Simulation summary

| compound | symmetry | system | method | remark | result |
|---|---|---|---|---|---|
| Hf3SSeTe4 | P3m1 | +0.8% biaxial strain in the (0001) plane | HSE06+D3(BJ) | - | computed bandgap energy 0.00 eV |
| ScAg3As2O8 | C2/m | +1.6% biaxial strain in the (100) plane | DFT (r2SCAN) | - | volume 13.6 Å³ per atom |
| Ba2ZrGeO6 | P4/mmm | - | DFT (r2SCAN) | - | volume 13.4 Å³ per atom |
| Ni2GeSi | P4/nmm | -1.5% biaxial strain in the (001) plane | DFT-PBEsol | doubtful | electronic DOS in a window of about ±0.2 eV centered on the Fermi energy 0.294 states/eV per atom; strain energy 5.120 meV/atom |
| Al₄Ir₆Rh₃Ag₃ | Cm, #8 | external pressure of 6 GPa | DFT (r2SCAN) | - | first-shell Al bond distance (max.) 3.124 angstrom; ΔV/V -2.567 % |
| ordered ZnS₀.₆Se₀.₄ | R3m, #160 | ε_[0001] = -1.5%, uniaxial | DFT-PBEsol | - | volume 20.3 Å³ per atom |
| BaKBiTe3 | P21/m | - | DFT (r2SCAN) | - | ΔE_f -1.15 eV/atom |
| Co₅Y | P6/mmm, #191 | sheared by +2.25% between the [11-20] and [1-100] axes | PET-OMat-S (machine-learned potential) | - | strain energy 1.007 meV/atom; tangential stress 1.030 GPa |